{"compound": "cubic (zinc-blende) ZnS(110) with H₂S adsorbed two-thirds molecularly and one-third dissociatively as SH and H, at one molecule per surface Zn site", "system": "band of the wag of SH2 bonded to Zn (the lower in wavenumber of 2 such; one mode per cell) at the reacting site before the step S-H* + MoO2Cl2 → S-MoO2Cl* + HCl, computational cell 1.2 nm² in area", "method": "r2SCAN+rVV10", "remark": "not checked against measurements", "per-cell infrared absorption intensity for light polarized normal to the surface [km/mol]": 1.2}
{"compound": "α-cristobalite SiO2(101) with 4.9 single silanols per nm²", "system": "band of the O-H stretch of hydrogen-bonded OH bonded to Si (the 3rd highest in wavenumber of 4 such; one mode per cell) at the reacting site before the step Si-O-H* + HfCl4 → Si-O-HfCl3* + HCl (earlier: SiCl4 binds at O-H and loses Cl as HCl, then H2O replaces the grafted group's Cl with OH, releasing HCl (three times)), 1.6 nm² cell", "method": "rev-vdW-DF2", "remark": "not checked against measurements", "per-cell infrared absorption intensity for light polarized normal to the surface [km/mol]": 85}
{"compound": "hydroxylated m-HfO₂(-111) with 2.3 terminal and 2.3 bridging OH groups per nm²", "system": "band of the Hf-O stretch of OH bonded to Hf (one mode per cell) at the reacting site before the step O-H* + O-MoO2Cl* → (O)2MoO2* + HCl (earlier: MoO2Cl2 binds at O-H and loses Cl as HCl), computational cell 1.3 nm² in area", "method": "r2SCAN+rVV10", "remark": "not checked against measurements; other bonds also changed, which the equation doesn't show", "per-cell infrared absorption intensity for light polarized normal to the surface [km/mol]": 24}
{"compound": "otherwise H-passivated (111) surface of Si", "system": "band of the Si-Si stretch of SiH2 bonded to Cl and Si (mixed with the motion of the slab's own bonds; one mode per cell) at the reacting site after the step SiH2Cl2(g) → SiH2Cl* + Cl* (at two neighbouring top atoms (bare Si and bare Si)), computational cell 1.2 nm² in area", "method": "DFT (PBEsol)", "remark": "not checked against measurements; the product may have lower forms; less sure, as it couples to atoms that were held; rough, from few k-points", "sum of the two in-plane components of the infrared intensity per cell [km/mol]": 3.1}
{"compound": "amorphous InGaZnO₄ with a surface OH density of 6.9 nm⁻²", "system": "band of the umbrella of SiH3 bonded to O (mixed with the antisymmetric deformation of SiH3 bonded to O; one mode per cell) at the reacting site after the step O-H* + SiH3(NiPr2) → O-SiH3* + HNiPr2, computational cell 1.2 nm² in area", "method": "r2SCAN+rVV10", "remark": "not checked against measurements; one small patch, and a learned potential made the glass; the product may have lower forms", "per-cell infrared absorption intensity for light polarized normal to the surface [km/mol]": 17}
{"compound": "hydroxyl-terminated α-Al₂O₃(0001) (15.3 μ-OH/nm²)", "system": "band of the bend of OH bonded to two Al and Mo (one mode per cell) at the reacting site before the step O-H* + (O)2MoF4* → (O)3MoF3* + HF (earlier: MoF6 binds at O-H and loses F as HF, then the grafted group loses F as HF to another O-H), computational cell 1.4 nm² in area", "method": "DFT (PBEsol)", "remark": "not checked against measurements; less sure, as it couples to atoms that were held; rough, from few k-points", "sum of the two in-plane components of the infrared intensity per cell [km/mol]": 54}
{"compound": "(0001) face of beta-Si₃N₄ carrying 6.0 NH₂ sites and 6.0 NH sites per nm²", "system": "band of the twist of NH2 bonded to Ru and Si (mixed with the wag of NH2 bonded to Ru and Si; one mode per cell) at the reacting site after the step Ru(chd)(CO)3 → Ru(chd)(CO)2* + CO (chd = 1,3-cyclohexadiene), computational cell 1.5 nm² in area", "method": "rev-vdW-DF2", "remark": "not checked against measurements; the product may have lower forms", "per-cell infrared absorption intensity for light polarized normal to the surface [km/mol]": 15}
{"compound": "AlN(10-10) passivated with one OH group on every outermost Al and one H atom on every outermost N", "system": "band of the rock of CH3 bonded to N (mixed with the antisymmetric N-C stretch of CH3 bonded to N; the 3rd highest in wavenumber of 3 such; 6 modes per cell) at the reacting site after the step O-H* + Hf(NMe2)4 → O-Hf(NMe2)3* + HNMe2, computational cell 0.9 nm² in area", "method": "DFT (PBEsol)", "remark": "not checked against measurements; the product may have lower forms; rough, from few k-points", "sum of the two in-plane components of the infrared intensity per cell [km/mol]": 71}
{"compound": "(2×2)-O/Ru(0001), 0.25 ML in hcp hollow sites", "system": "band of the C-H stretch of CH3 bonded to C (the higher in wavenumber of 2 such; one mode per cell) at the reacting site after the step ZnEt2 → ZnEt* + Et*, computational cell 1.0 nm² in area", "method": "rev-vdW-DF2", "remark": "not checked against measurements; the product may have lower forms", "per-cell infrared absorption intensity for light polarized normal to the surface [km/mol]": 2.5}
{"compound": "bare (010)-oriented β-Ga₂O₃ surface", "system": "band of the rock of CH3 bonded to N (the 2nd highest in wavenumber of 3 such; one mode per cell) at the reacting site after the step SiMe3(NMe2) → SiMe3* + NMe2*, computational cell 1.4 nm² in area", "method": "DFT (PBEsol)", "remark": "not checked against measurements; the product may have lower forms; rough, from few k-points", "sum of the two in-plane components of the infrared intensity per cell [km/mol]": 4.5}
{"compound": "otherwise H-passivated (110) surface of Ge", "system": "band of the bend of GeH bonded to three Ge (2 modes per cell) beside the reacting site before the step AsH3(g) → AsH2* + H* (at two bonded surface atoms (bare Ge and bare Ge)), computational cell 1.4 nm² in area", "method": "DFT (PBEsol)", "remark": "not checked against measurements", "per-cell infrared absorption intensity for light polarized normal to the surface [km/mol]": 1.2}
{"compound": "Si0.5Ge0.5(100), with OH on each dimer's Si and H on its Ge, on alternate sides of the row", "system": "band of the antisymmetric deformation of CH3 bonded to N (12 modes per cell) at the reacting site after the step O-H* + Hf(NMe2)4 → O-Hf(NMe2)3* + HNMe2, 1.2 nm² cell", "method": "rev-vdW-DF2", "remark": "not checked against measurements; one random arrangement of the alloy; the product may have lower forms", "per-cell infrared absorption intensity for light polarized normal to the surface [km/mol]": 23}